Calculated properties

tetragonal Ga2STe2 (I4_1md, tetragonal) was studied in PBEsol (remark: doubtful: the cell is unstable against strain in DFT), where its C11 equals 66.01 GPa, its C12 equals 13.93 GPa, its C13 equals 5.93 GPa, its C33 equals 34.44 GPa and its C44 equals 12.35 GPa.

tetragonal Ga4SrY (I-4m2, tetragonal) was studied in HSE06, where its electronic DOS in a window of about ±0.2 eV centered on the Fermi energy equals 0.447 states/eV per atom, its Hill shear modulus equals 39.91 GPa, its Hill-averaged Young's modulus equals 98.49 GPa, its C11 equals 93.16 GPa, its C12 equals 51.68 GPa and its C13 equals 30.16 GPa.

Within mBEEF, monoclinic Cd2Cs2Po2S (C2/m, monoclinic) (uniaxially strained by +1% along [001]) is found to have a computed band gap of 1.38 eV.

orthorhombic Au2BaCdZn (F222, orthorhombic) was studied in optPBE-vdW, where its electronic DOS in a window of about ±0.4 eV centered on the Fermi energy equals 0.443 states/eV per atom.